Task: estimate the r²SCAN on r²SCAN+rVV10 geometries result for a surface Si atom (bonded to 3 N, and to Cl of the adsorbate; 0.5 Å above the adsorbate-free surface's top heavy atom; one of 2 alike) beside reacted AlCl3 (split into AlCl (on N) and 2 × Cl (on Si)) on bare (10-10) face of beta-Si3N4 (surface concentration Γ = 0.76 nm⁻²) (remark: other products may be lower).
Answer: ground-state q_Bader(Si) 3.05 e and Si Bader charge (core-hole state, incl. hole charge) 2.91 e

Q: What does r²SCAN on r²SCAN+rVV10 geometries give for a Si atom (in Cl2HSi; bonded to H and 2 Cl, and to O of the surface) of reacted SiHCl3 (split into Cl2HSi (on La and O) and Cl (on La)) on hexagonal La2O3 with a bare (0001) surface (surface concentration Γ = 0.83 nm⁻²) (remark: other products may be lower)?
A: The ground-state q_Bader(Si) is 2.89 e.